At the rev-vdW-DF2 level, Ge2SSe (P21/m) (uniaxial [010] strain of -1.5%) shows an average volume per atom of 22.2 A^3/atom.

According to PBE, HfO6PbSr2 (Fm-3m) has an average volume per atom of 14.9 A^3/atom.